First-principles data

| Crystal | Symmetry | Functional | Result |
|---|---|---|---|
| monoclinic Ag₂NiPdO₄ | No. 10 | r²SCAN+U | bulk modulus 147 GPa |
| rhombohedral Li₂CrTc₃O₈ | No. 160 | r²SCAN+U | nearest neighbours (Li–O) 1.85 Å; nearest neighbours (Cr–O) 1.98 Å; nearest neighbours (Tc–O) 2.00 Å |
| AuHI | Fmmm | r²SCAN+rVV10 | nearest neighbours (Au–H) 1.73 Å; nearest neighbours (Au–I) 2.73 Å |
| monoclinic Cr₂F₅ | No. 15 | r²SCAN+U | bulk modulus 48 GPa |
| rhombohedral Cs₃CaNp₃S₈ | No. 166 | r²SCAN+rVV10 | site moments (Np) 3.20 μB |
| trigonal Sr₃MnNb₂O₉ | No. 164 | r²SCAN+U | hole mass (in the ab plane) 2.7 m_e; hole mass (along c) 3.5 m_e |
| Rb2KPaI8 | P-1 | r²SCAN+rVV10 | nearest neighbours (Pa–I) 2.93 Å; nearest neighbours (K–I) 3.33 Å; nearest neighbours (Rb–I) 3.51 Å |
| Ba3CaP2N6 | P-3m1 | r2SCAN | nearest neighbours (P–N) 1.58 Å; nearest neighbours (Ca–N) 2.46 Å; nearest neighbours (Ba–N) 2.74 Å |